compound & symmetry & method & bulk modulus [GPa] \\
\hline
monoclinic MgAgInSe$_{3}$ & Cm & r²SCAN & 50 \\